compound	case	theory	remark	result
the aqueous equilibrium [SbCl2(OH)(H2O)] + Cl⁻ + H⁺ ⇌ [SbCl3(H2O)] + H2O	-	r2SCAN-D4/SMD//B3LYP-D4 with 12 explicit outer waters	not checked against measurements, and ωB97M-V/SMD's mean absolute error on binding constants is 1.8 log units	log K value for the reaction at 25 °C -4.4
aqueous-phase conversion of [MoO3(OH)]⁻ to [MoO3(H3SiO4)]⁻ by H4SiO4 with release of H2O	ligand, in any protonation state: silicate	r2SCAN-D4/SMD//B3LYP-D4 with no outer waters	not checked against measurements, and ωB97M-V/SMD's mean absolute error on binding constants is 8.1 log units	log K value for the reaction at 25 °C 0.7
reaction [MoO4]²⁻ + C6H6O ⇌ [MoO3(C6H5O)(OH)]²⁻ in aqueous solution	ligand, in any protonation state: phenolate	ωB97M-V/SMD//B3LYP-D4 with 12 explicit outer waters plus a DLPNO-CCSD(T) correction found without them	not checked against measurements, and ωB97M-V/SMD's mean absolute error on binding constants is 1.8 log units	log K value for the reaction at 25 °C -7.0
complexation reaction [WOF2(OH)(H2O)2] + HF ⇌ [WOF3(H2O)2] + H2O in aqueous medium	-	LC-ωPBE-D3(BJ)/SMD//B3LYP-D4 with no outer waters	not checked against measurements, and ωB97M-V/SMD's mean absolute error on binding constants is 8.1 log units	log K value for the reaction at 25 °C 7.0
complexation reaction [TaO(OH)3(H2O)2] + C6H6O ⇌ [Ta(C6H5O)(OH)4(H2O)] + H2O in aqueous medium	ligand, in any protonation state: phenolate	ωB97M-V/SMD//B3LYP-D4 with 12 explicit outer waters plus a DLPNO-CCSD(T) correction found without them	not checked against measurements, and ωB97M-V/SMD's mean absolute error on binding constants is 1.8 log units	log K value for the reaction at 25 °C -1.6
[WO(O2)(OH)2(H2O)2](aq) + H2O2 ⇌ [WO(O2)2(H2O)2](aq) + 2 H2O	ligand, in any protonation state: peroxide	PBE0-D3(BJ)/SMD//B3LYP-D4 with 12 explicit outer waters	not checked against measurements, and ωB97M-V/SMD's mean absolute error on binding constants is 1.8 log units	log K value for the reaction at 25 °C 5.2
complexation reaction [TiF(OH)3(H2O)2] + HF ⇌ [TiF2(OH)2(H2O)2] + H2O in aqueous medium	-	ωB97M-V/C-PCM//B3LYP-D4 with no outer waters	not checked against measurements, and ωB97M-V/SMD's mean absolute error on binding constants is 8.1 log units	log K value for the reaction at 25 °C 10.0
complexation reaction [WO2(OH)2(H2O)2] + C6H6O ⇌ [WO2(C6H5O)(OH)(H2O)2] + H2O in aqueous medium	ligand, in any protonation state: phenolate	DLPNO-CCSD(T)/CBS//B3LYP-D4 plus ωB97M-V/SMD solvation with no outer waters	not checked against measurements, and ωB97M-V/SMD's mean absolute error on binding constants is 8.1 log units	log K value for the reaction at 25 °C -1.5
the aqueous equilibrium [TiO(SO4)(H2O)4] + HSO4⁻ + H⁺ ⇌ [Ti(SO4)2(H2O)4] + H2O	ligand, in any protonation state: sulfate	ωB97M-V/SMD//B3LYP-D4 with no outer waters and a literature proton hydration energy	not checked against measurements, and ωB97M-V/SMD's mean absolute error on binding constants is 8.1 log units	log K value for the reaction at 25 °C -8.1; standard Gibbs energy of reaction (Δ_rG°) at 25 °C 46.0 kJ/mol
complexation reaction [Sb(OH)3] + C5H8O2 ⇌ [Sb(C5H7O2)(OH)2] + H2O in aqueous medium	ligand, in any protonation state: acetylacetonate	r2SCAN-D4/SMD//B3LYP-D4 with no outer waters	not checked against measurements, and ωB97M-V/SMD's mean absolute error on binding constants is 8.1 log units	log K value for the reaction at 25 °C -0.8
aqueous equilibrium [TaO(OH)4(H2O)]⁻ + C6H8O7 ⇌ [Ta(C6H5O7)(OH)3]⁻ + 3 H2O	ligand, in any protonation state: citrate	ωB97M-V/SMD//B3LYP-D4 with 12 explicit outer waters	not checked against measurements, and ωB97M-V/SMD's mean absolute error on binding constants is 1.8 log units	log K value for the reaction at 25 °C 14.7; standard Gibbs energy of reaction (Δ_rG°) at 25 °C -83.8 kJ/mol
complexation reaction [Ge(OH)4] + C4H6O6 ⇌ [Ge(C4H4O6)(OH)2(H2O)] + H2O in aqueous medium	ligand, in any protonation state: L-tartrate	LC-ωPBE-D3(BJ)/SMD//B3LYP-D4 with no outer waters	not checked against measurements, and ωB97M-V/SMD's mean absolute error on binding constants is 8.1 log units	log K value for the reaction at 25 °C -0.3
the aqueous equilibrium [MoO3(OH)]⁻ + HF ⇌ [MoO3F(H2O)]⁻	-	ωB97M-V/SMD//B3LYP-D4 with no outer waters	not checked against measurements, and ωB97M-V/SMD's mean absolute error on binding constants is 8.1 log units	log K value for the reaction at 25 °C 3.0; standard Gibbs energy of reaction (Δ_rG°) at 25 °C -17.2 kJ/mol
aqueous equilibrium [SiO(OH)3]⁻ + C6H6O3 ⇌ [Si(C6H5O3)(OH)4]⁻	ligand, in any protonation state: maltolate	r2SCAN-D4/SMD//B3LYP-D4 with 12 explicit outer waters	not checked against measurements, and ωB97M-V/SMD's mean absolute error on binding constants is 1.8 log units	log K value for the reaction at 25 °C -4.8
aqueous equilibrium [TaO(OH)3(H2O)2] + H3P2O7⁻ + H⁺ ⇌ [Ta(H2P2O7)(OH)3(H2O)] + 2 H2O	ligand, in any protonation state: pyrophosphate	PBE0-D3(BJ)/SMD//B3LYP-D4 with 12 explicit outer waters	not checked against measurements, and ωB97M-V/SMD's mean absolute error on binding constants is 1.8 log units; a species often fell apart among outer waters	log K value for the reaction at 25 °C 5.6
complexation reaction [GeF2(OH)2(H2O)2] + HF ⇌ [GeF3(OH)(H2O)2] + H2O in aqueous medium	-	PBE0-D3(BJ)/SMD//B3LYP-D4 with no outer waters	not checked against measurements, and ωB97M-V/SMD's mean absolute error on binding constants is 8.1 log units	log K value for the reaction at 25 °C 6.2